LDA gives CuAl3 (Pm-3m) a density of states within about 0.2 eV of the Fermi level of 0.345 states/eV per atom and a mean Fermi velocity of 12.97 10⁵ m/s. LDA gives a 2D form of 3R-TaS₂ (1-layer-thick film) a density of states within about 0.2 eV of the Fermi level of 0.728 states/eV per atom. PBEsol gives a film, in (101̄0) orientation, of NbMo₂ (approx. thickness: 12 Å, orientation: {211} (parent cubic basis)) a density of states within about 0.2 eV of the Fermi level of 0.727 states/eV per atom. LDA predicts that Ti (No. 191) has a density of states within about 0.2 eV of the Fermi level of 0.992 states/eV per atom and a mean Fermi velocity of 2.322 10⁵ m/s. PBE gives a film, in (0001) orientation, of Al₃Ni₂ (thickness ~10 Å, Pt replacing the outermost Al atoms) a density of states within about 0.2 eV of the Fermi level of 0.523 states/eV per atom. r2SCAN gives a NbW(010) slab (No. 65) (11.4-Å-thick slab) a density of states within about 0.2 eV of the Fermi level of 0.846 states/eV per atom. LDA gives the (0001) surface of Cs (P63/mmc) (13.2 Å film) a density of states within about 0.2 eV of the Fermi level of 1.058 states/eV per atom. LDA gives a Pd₅Cu₂(100) slab (No. 12) (10.9-Å-thick slab) a density of states within about 0.2 eV of the Fermi level of 1.224 states/eV per atom. LDA gives a 2D form of HfTiS₂Se₂ (No. 10) (1-layer-thick film) a density of states within about 0.2 eV of the Fermi level of 0.130 states/eV per atom. PBEsol gives an Al(110) slab (9.9-Å-thick slab) a density of states within about 0.2 eV of the Fermi level of 0.514 states/eV per atom. PBE gives a film, in (110) orientation, of TiN (thickness ~9 Å, Hf replacing the outermost Ti atoms) a density of states within about 0.2 eV of the Fermi level of 0.562 states/eV per atom. revPBE predicts that a (111) film of CaCd3 (about 13 Å thick) (remark: doubtful) has a density of states within about 0.2 eV of the Fermi level of 0.518 states/eV per atom. r2SCAN+rVV10 gives LiSc2Pt (Fm-3m) a density of states within about 0.2 eV of the Fermi level of 0.744 states/eV per atom and a mean Fermi velocity of 2.268 10⁵ m/s. PBE gives W4Mo (C2/m) a density of states within about 0.2 eV of the Fermi level of 0.489 states/eV per atom. r2SCAN gives ordered Si₁.₅Ge₀.₅C (No. 119) a density of states within about 0.2 eV of the Fermi level of 0.190 states/eV per atom. PBE gives an ordered Hf₀.₈Zr₀.₂N(010) slab (No. 71) (4.5-Å-thick slab) a density of states within about 0.2 eV of the Fermi level of 0.455 states/eV per atom. r2SCAN predicts that a Nb₂V₂CN₃(010) slab (No. 8) (6.1-Å-thick slab) has a density of states within about 0.2 eV of the Fermi level of 0.511 states/eV per atom. PBE+D3(BJ) gives a MgAl(101̄0) slab (No. 166) (6.2-Å-thick slab) (remark: doubtful) a density of states within about 0.2 eV of the Fermi level of 0.456 states/eV per atom. PBE gives a (111) film of Fe3Pt (about 9 Å thick, with Cu for the outermost Fe) (remark: doubtful) a density of states within about 0.2 eV of the Fermi level of 0.928 states/eV per atom and a spin polarisation near the Fermi level of -59.17 %. RPBE predicts that the (101) surface of CuO (P42/mmc) (7.7 Å film) has a density of states within about 0.2 eV of the Fermi level of 0.698 states/eV per atom. PBEsol predicts that a Ta₂TiC₃(001) slab (No. 71) (18.8-Å-thick slab) has a density of states within about 0.2 eV of the Fermi level of 0.332 states/eV per atom. PBEsol gives a Li₂Pt₃B(001) slab (No. 212) (8.4-Å-thick slab) a density of states within about 0.2 eV of the Fermi level of 0.339 states/eV per atom. r2SCAN+SOC predicts that ordered Pt₂Ge₀.₅Si₀.₅ (No. 12) has a density of states within about 0.2 eV of the Fermi level of 0.251 states/eV per atom. PBE+D3 gives a 2D form of Bi₃Se₄ (No. 166) (1-layer-thick film) a density of states within about 0.2 eV of the Fermi level of 0.327 states/eV per atom. PBE+D3(BJ) gives a sheet of NbMoS3Se (Cm) (1 layer) a density of states within about 0.2 eV of the Fermi level of 0.486 states/eV per atom. revPBE gives TlInBi₂ (No. 51) (remark: doubtful) a density of states within about 0.2 eV of the Fermi level of 0.422 states/eV per atom. revPBE gives a BeOs₂Si(110) slab (No. 225) (8.1-Å-thick slab) a density of states within about 0.2 eV of the Fermi level of 0.728 states/eV per atom. PBEsol gives Ru (No. 225) a density of states within about 0.2 eV of the Fermi level of 1.107 states/eV per atom and a mean Fermi velocity of 6.641 10⁵ m/s. PBE predicts that a film, in (001) orientation, of NiSi (thickness ~11 Å, Ge replacing the outermost Si atoms) has a density of states within about 0.2 eV of the Fermi level of 0.396 states/eV per atom. r2SCAN+rVV10 gives ZrTi2N3 (P-3m1) a density of states within about 0.2 eV of the Fermi level of 0.361 states/eV per atom. LDA predicts that a film, in (001) orientation, of TiSi₂ (~11 Å thick) has a density of states within about 0.2 eV of the Fermi level of 0.566 states/eV per atom. PBE predicts that WP (I41md) has a density of states within about 0.2 eV of the Fermi level of 0.550 states/eV per atom and a mean Fermi velocity of 4.640 10⁵ m/s.